[rev-vdW-DF2] CH3OH adsorbed on the Mo(321) surface precovered with 7.2 × 10^14 Cl atoms/cm², in-plane cell area 1.11 nm²: nearest surface Mo distance from adsorbate O = 2.34 Å, longest intra-adsorbate C-H bond length = 1.10 Å, d(C–O) in the adsorbate = 1.47 Å, d(O–H) in the adsorbate = 1.00 Å
[r²SCAN+rVV10 on rev-vdW-DF2 geometries] clean iridium (111) surface, ordered monolayer of the sulfonic acid C12H26O3S (R-SO3H → RSO3* + ½ H2, R = dodecyl), grafting density 3.93 molecules/nm², 1 per simulation cell (remark: not checked against measurements): φ (uncoated substrate) = 5.63 eV
[r²SCAN+rVV10] amorphous InGaZnO4 surface model (OH coverage = 6.9 nm⁻²), loss peak (mostly the O-H stretch of hydrogen-bonded OH bonded to Ga and In) in the infrared difference spectrum (after less before, reacting groups only, field normal to the surface, 20 cm-1 line width) of the step O-ZrCl3* + H2O → O-ZrCl2(OH)* + HCl (earlier: ZrCl4 binds at O-H and loses Cl as HCl), in-plane cell area of 1.2 nm² (remark: such values missed their lab check in r2SCAN+rVV10; one small patch, and a learned potential made the glass; other bonds also changed, which the equation doesn't show; the product may have lower forms): harmonic frequency = 3370 cm^-1
[HSE06-D3(BJ)//r²SCAN+rVV10] Si0.5Ge0.5(100)-(2×1) with its dimer atoms each bearing one H, etch step (*Ge)2(*SiH)GeH + I(g) → (*Ge)2(*SiH)Ge• + HI(g) (I• taking H), surface area of 1.22 nm² per cell (remark: this method missed its lab check on barriers; a barrierless path may exist; a lower path may exist; no saddle was found; one random arrangement of the alloy; semilocal DFT tends to lower or remove radicals' barriers): E_a from the adsorbed state = 0.44 eV
[DD-RSH-CAM] alpha-AlF3 (space group No. 167), Sr_{Al} (remark: this charge state isn't settled): d_NN(Sr–F) at q = +3 = 2.19 Å, off-center displacement of Sr (charge state +3) = 1.18 Å, d_NN(Sr–F) at q = +2 = 2.20 Å, off-center displacement of Sr (charge state +2) = 0.90 Å, d_NN(Sr–F) at q = +1 = 2.22 Å, off-center displacement of Sr (charge state +1) = 0.90 Å
[HSE06 on r²SCAN+rVV10 geometries] 2H-MoS2 (P63/mmc) with Re on 4.17% of the Mo sites (7.7×10²⁰ cm⁻³), bulk layered crystal, periodic array of neutral dopants, at the undoped r2SCAN+rVV10 lattice, no spin-orbit coupling (remark: not checked against measurements): Fermi-surface band velocity as a fraction of the undoped band's, corrected for folding by the dopant superlattice = 0.99, Fermi-surface spectral weight of the unfolded band = 92 %, Re band character at E_F = 2.2 %, host band weight on the substitution site before doping (at the Fermi surface) = 2.9 %
[DFT (r2SCAN)] Ru (space group P63/mmc), Ti-Cl complex (substitutional Ti and off-center substitutional Cl on two Ru sites), 96-site supercell, pair separation 3.50 Å, lattice-site separation 3.79 Å, 2 common host neighbors, Cl coordinated by 3 Ru (remark: this method missed its lab check on indium's pairs in Cu and Ag; may include binding to the vacancy beside Cl): E_b (positive if bound) = -0.055 eV
[RPBE//rev-vdW-DF2] hydrogen atom adsorbed on Al/Rh-terminated RhAl (110) at an Al(CH3) precoverage of 4.0 per nm², in-plane cell area 1.01 nm² (remark: the same calculation in rev-vdW-DF2 missed its lab check on clean surfaces): formation energy with H2(g) as the reference state = -0.26 eV, coverage-induced change in adsorption energy from the clean surface (positive if weaker) = 0.11 eV